Simulation summary

When InAuRh2 (P4/mmm) is calculated with r²SCAN, the worst-axis resistivity scaling figure of merit ρ0 × λ is 12.9 ×10⁻¹⁶ Ω m² and the charge-current spin polarization Pj is -3 %.
When ZnMgGe (Pnma) is calculated with r²SCAN, the interband contribution to ε2 at 0.5 eV is 9.9, the interband contribution to ε2 at 0.75 eV is 6.1, the interband contribution to ε2 at 1 eV is 5.9, the interband contribution to ε2 at 1.25 eV is 7.1, the interband contribution to ε2 at 1.5 eV is 12 and the interband contribution to ε2 at 2 eV is 31.
When C10H5BrO3 (P-1) is calculated with r2SCAN+rVV10, the hull distance is 308 meV/atom, the cohesive energy is 5.39 eV/atom and the density ρ is 2.06 g/cm³.
We ran r²SCAN on LaMgZr2 (P4mm) and found that its electronic density of states at the Fermi level N(EF) is 1.11 per eV per atom.
We ran r²SCAN on Co8N (Fm-3m) and found that its heat of formation is 0.08 eV/atom.
When AuFeO3 (C2/m) is calculated with r2SCAN+U shifted to the HSE06 gap, the refractive index (589 nm, 15° from c) is 2.41, the 589 nm refractive index along an indicatrix axis inclined at 28° to a is 2.76 and the nb(589 nm) is 3.04.
When Sr2AsN2 (C2/m) is calculated with r²SCAN, the total magnetic moment per atom is 0.00 μB per atom.
We ran r2SCAN+rVV10 shifted to the HSE06 gap on LiGeF3 (R-3) and found that its ordinary refractive index at 589 nm is 1.66 and its refractive index nc at 589 nm is 1.58.